First-principles data

W4C3 in I4/mmm
functional: MACE-MPA-0 (machine-learned potential)
shear modulus (Hill average): 143.6 GPa
Young's modulus (Hill average): 380.3 GPa
elastic constant C11: 719.8 GPa
elastic constant C12: 189.0 GPa
elastic constant C13: 194.4 GPa
elastic constant C33: 652.0 GPa

Hg3SnS2Te2 in P3m1, at a pressure of 6 GPa
functional: PET-OMat-S (machine-learned potential)
lowest optical phonon at the zone centre (negative if imaginary): -29.56 cm⁻¹

GdCuMnGe2 in I-4m2
functional: PBEsol+SOC
net magnetic moment: 2.0 μB per atom

TaNb3AsBi3 in Pmm2
functional: DFT (r2SCAN)
volume: 22 Å³ per atom